According to GGA-PBEsol, fluorite-type platinum dialuminide has a lattice constant a of 5.896 Å, a density of 8.069 g/cm³ and a mean distance to the nearest neighbour of 2.553 Å. In experiments on it, a = 5.91 Å (fluorite, 298 K) and the density is 7.963 g/cm³ (X-ray).
At the HSE06@PBE level, monoclinic tungstia (P2₁/c, #14) (remark: doubtful: the cell's symmetry or starting geometry may have kept it from a lower structure) shows a theoretical band gap of 2.79 eV. When it is measured, the band gap is 2.7 eV (n-type).
According to GFN1-xTB (tight binding), C (carbon) (Cmcm, #63) has a lowest optical phonon at the zone centre (negative if imaginary) of 234.4 cm⁻¹.
According to GGA-PBEsol, ScGe₃B₃ (R3m, #160) has a volume of 16.5 Å³ per atom.
At the r²SCAN level, ZnSnO₃ (zinc tin trioxide) (Cm, #8) (remark: doubtful: it includes the strain energy of another functional's geometry) shows an energy of formation of -1.54 eV per atom.
At the GGA-PBEsol level, WAlN₂ (P3m1, #156) (+2.4% biaxial strain in the (0001) plane) shows a volume of 11.4 Å³ per atom.
According to GGA-PBEsol, ordered In₀.₅Ga₀.₅AlO₃ (R3, #146) (-3.6% biaxial strain in the (0001) plane) has an energy relative to the unstrained cell of 42.08 meV/atom and a mean in-plane stress, positive in tension of -19.69 GPa.
At the GGA-PBEsol level, InGa4AlP6 (R3) (+1% biaxial strain in the (0001) plane) (remark: doubtful) shows a mean electronic relative permittivity of 10.30 and a long-wavelength refractive index (mean over directions) of 3.209.
According to PBE+D3(BJ), Ga₄Al₂P₃Sb₃ (Pmm2, #25) has a theoretical smallest direct gap of 0.288 eV.
At the r²SCAN level, InGa₂BP₄ (P3m1, #156) shows a density of 4.169 g/cm³, a mean distance to the nearest neighbour of 2.245 Å, a lattice constant a of 3.763 Å, a lattice constant c of 12.64 Å and a mean distance from the P site to its first shell of neighbours of 2.304 Å.
At the HSEsol level, ScTaO₄ (scandium orthotantalate) (P-4m2, #115) shows a theoretical smallest direct gap of 4.292 eV.
According to GGA-PBEsol, AgBaBi (P-6m2, #187) (remark: doubtful) has a density of states within about 0.2 eV of the Fermi level of 0.125 states/eV per atom.